First-principles data

formula	symmetry	case	measured	method	remark	result
amorphous Al0.8Hf0.2O1.6 on GaN	-	-	-	r2SCAN	a learned potential made the glass	ρ (insulator) 4.668 g/cm³; ion-clamped dielectric constant of the insulator 3.088
SrIrGe₂	Cmcm, orthorhombic	iridium-193 Mössbauer spectra	-	r2SCAN	-	Ir quadrupole splitting 1.18 mm/s; Ir-site Vzz 6.75 ×10²¹ V/m²; asymmetry parameter of the electric field gradient at Ir 0.91
YZrCo2Zn	Imm2	-	-	r2SCAN + spin-orbit coupling	-	Zr orbital moment for magnetization along the c axis -0.002 μB; m_orb(Zr) for M ∥ b -0.001 μB
LaNi₂Au₃	P6/mmm, hexagonal	gold-197 Mössbauer spectra	-	r2SCAN	-	Au quadrupole splitting -2.62 mm/s; Au-site Vzz -21.5 ×10²¹ V/m²; asymmetry parameter of the electric field gradient at Au 0.97
Rb₃FeSe₄	C2, monoclinic	-	-	r2SCAN+rVV10	-	Rb 4p PDOS per atom integrated over occupied states 6.0; occupied Rb 4p band center relative to the valence band maximum -10.94 eV; Fe 3d PDOS per atom integrated over occupied states 6.3; occupied Fe 3d band center relative to the valence band maximum -3.70 eV; Se 4p PDOS per atom integrated over occupied states 4.9; occupied Se 4p band center relative to the valence band maximum -1.95 eV
GeSi3O8	P3221	interstitial H	-	r2SCAN with HSE06 band edges	-	number of unpaired spins in charge state +1 0.00; number of unpaired spins in charge state 0 1; number of unpaired spins in charge state -1 0.00
β-PbF₂(111)/tetragonal thorium oxytelluride (001) heterostructure	-	-	-	r2SCAN+rVV10 with HSE06 band edges	this method missed its lab check	band offset CBM(PbF₂) − CBM(ThOTe) 1.68 eV
cubic PtAl(111)/trigonal CaMg₂Sb₂(0001)	-	-	-	r2SCAN+rVV10	-	shortest film–substrate distance 2.66 Å; interfacial dipole 1.92 eV
BaSrTi₂O₆	Fm3̄m, cubic	r2SCAN-optimized structure	Ba0.5Sr0.5TiO3 (alloy, Pm-3m): optical gap 3.96 eV (film)	G0W0 from PBE	-	calculated VBM–CBM gap 3.35 eV
VFe₂Ni	P4/mmm, tetragonal	-	-	r2SCAN + spin-orbit coupling	-	Fe orbital moment for magnetization along the c axis 0.049 μB; μ_orb of Fe (spins ∥ a) 0.045 μB
Sc₂Fe₃Ir	P6₃/mmc, hexagonal	iridium-193 Mössbauer spectra	-	r2SCAN	-	Ir quadrupole splitting -3.00 mm/s; Ir-site Vzz -19.5 ×10²¹ V/m²; asymmetry parameter of the electric field gradient at Ir 0.00
anorpiment (As₂S₃)	P1̄, triclinic	-	-	r2SCAN + spin-orbit coupling	-	Seebeck coefficient α (undoped, direction of maximum σ, T = 900 K) -53 μV K⁻¹; undoped Seebeck coefficient along the second-best conducting direction at 900 K 136 μV K⁻¹; Seebeck coefficient S of the undoped material at 900 K along the principal axis of lowest conductivity -194 μV K⁻¹
Y₅IrIn₂	Pnma, orthorhombic	iridium-193 Mössbauer spectra	-	r2SCAN	-	Ir quadrupole splitting -2.67 mm/s; Ir-site Vzz -17.0 ×10²¹ V/m²; asymmetry parameter of the electric field gradient at Ir 0.33
RbNa₂BO₃	Pmmn, orthorhombic	Rb-on-Na antisite, Δμ at the growth limit of lowest defect ΔHf	-	r2SCAN with HSE06 band edges	-	formation energy (charge 0, Fermi level at VBM) 0.81 eV
Cu2ZrTe2Se	C2/m	electrons	-	r2SCAN + spin-orbit coupling	The undoped crystal's own electrons and holes change the coefficient by 10 μV/K or more up to 10¹⁸ per cm³ at 300 K, up to 10¹⁹ at 600 K and up to 10²⁰ at 900 K, and the second set's often at heavier doping and lower temperature too. Those values, of which some even have their sign reversed, hang on the gap, and on giving electrons and holes the same relaxation time. r2SCAN usually makes a gap too narrow. HSE06 gives these bands a gap of 0.60 eV	Seebeck coefficient at 900 K and a carrier concentration of 1e+19 cm⁻³ 4 μV K⁻¹
Ca₄NiO₆	R3̄c, rhombohedral	substitutional Mn impurity at the Ni site, at the chemical potentials of the host's decomposition phases	-	r2SCAN with HSE06 band edges	further charges may be stable	formation energy (charge 0, Fermi level at VBM) 0.16 eV
Mo₅Mn	Cmmm, orthorhombic	-	-	r2SCAN + spin-orbit coupling	-	magnetic anisotropy constant K 0.31 MJ/m³; E_MAE 0.18 meV per magnetic atom; anisotropy field Ba 2.8 T; magnetic hardness parameter 2.25; theoretical (BH)_max 16 kJ/m³
Mn₃PtN antiperovskite	-	-	-	r2SCAN + spin-orbit coupling	-	Mn orbital moment for magnetization along the c axis 0.007 μB; μ_orb of Mn (spins ∥ a) 0.010 μB
YPd6Au2	P42/mnm	197Au Mössbauer spectrum	-	r2SCAN	-	Au quadrupole splitting -1.06 mm/s; Au-site Vzz -9.89 ×10²¹ V/m²; asymmetry parameter of the electric field gradient at Au 0.29
Rb2PbCl6	Fm-3m	holes	-	HSE06 + spin-orbit coupling	-	Seebeck coefficient at 600 K and a carrier concentration of 1e+18 cm⁻³ 829 μV K⁻¹; Seebeck coefficient at 600 K and a carrier concentration of 1e+19 cm⁻³ 631 μV K⁻¹; Seebeck coefficient at 600 K and a carrier concentration of 1e+20 cm⁻³ 433 μV K⁻¹; Seebeck coefficient at 600 K and a carrier concentration of 1e+21 cm⁻³ 240 μV K⁻¹
3R β-CuSCN	-	N-on-S antisite, at the chemical potentials of the host's decomposition phases	-	r2SCAN with HSE06 band edges	-	formation energy with the Fermi level at midgap -0.19 eV
anatase (TiO₂)	-	interstitial Si	-	DD-RSH-CAM	this method failed its lab check on such levels	(+4/+3) thermodynamic transition level below the conduction band edge 0.27 eV
hexagonal lead iodide (0001) [4H polytype] covered by fcc platinum(111)	-	-	-	r2SCAN+rVV10 with HSE06 band edges	this method failed a lab check: a barrier's change between two metals on one substrate	electron barrier height 0.27 eV
Zn5SeS4	P3m1	electrons	-	r2SCAN + spin-orbit coupling	-	Seebeck coefficient at 300 K and a carrier concentration of 1e+18 cm⁻³ -280 μV K⁻¹; Seebeck coefficient at 300 K and a carrier concentration of 1e+19 cm⁻³ -110 μV K⁻¹; Seebeck coefficient at 300 K and a carrier concentration of 1e+20 cm⁻³ -31 μV K⁻¹
NaAu(IO3)4	P21/c	-	-	r2SCAN	-	abs(CQ) for Au 89.1 MHz; highest nuclear quadrupole resonance frequency of gold 44.6 MHz
ZnAl₄O₇	C2/c, monoclinic	p-type carriers	-	HSE06 + spin-orbit coupling	The holes are so heavy that they may hop rather than move in bands, which the calculation assumes	Seebeck coefficient at 600 K and a carrier concentration of 1e+21 cm⁻³ 230 μV K⁻¹
Ag₂AuGeSe₄	I4̄, tetragonal	gold-197 Mössbauer spectra	-	r2SCAN+rVV10	-	Au quadrupole splitting -0.39 mm/s; Au-site Vzz -3.68 ×10²¹ V/m²; asymmetry parameter of the electric field gradient at Au 0.00
Ca₄SiN₄	P2₁/c, monoclinic	p-type carriers	-	HSE06 + spin-orbit coupling	-	maximum PF/τ at 300 K 7.2 ×10¹⁰ W/(m K² s); maximum PF/τ at 600 K 9.5 ×10¹⁰ W/(m K² s); maximum PF/τ at 900 K 10 ×10¹⁰ W/(m K² s)
In6WO12	R-3	Eu on In's site, in the growth that favours it most	-	r2SCAN with HSE06 band edges	-	formation energy with the Fermi level at midgap 0.80 eV
HfTi5N5	C2/m	-	-	r2SCAN	-	energy of the lowest plasmon mode 12.50 eV; width of the hyperbolic region 0.00 eV
rhombohedral LaOF	R-3m	-	-	r2SCAN with HSE06 band edges	-	n-type pinning energy below the conduction band minimum 0.52 eV
BaAgN	C2/m, monoclinic	-	-	r2SCAN+rVV10	metallic, and in good metals electrons carry most of the heat	longitudinal acoustic velocity 3.33 km s⁻¹; shear sound velocity 1.68 km s⁻¹; Debye-averaged speed of sound 1.88 km s⁻¹; ΘD 196 K; glass limit of κ_lat 0.46 W/(m·K)